## Cd5STe3Se (Pm)
LDA results
remark: doubtful: it includes the strain energy of another functional's geometry
excess enthalpy over a mechanical mixture of Cm Cd5STe4 and Cm Cd5SSe4: 7.382 meV per atom

## Cd5STeSe3 (Pm)
r²SCAN+SOC results
remark: doubtful: it includes the strain energy of another functional's geometry
excess enthalpy over a mechanical mixture of Cm Cd5STe4 and Cm Cd5SSe4: 6.640 meV per atom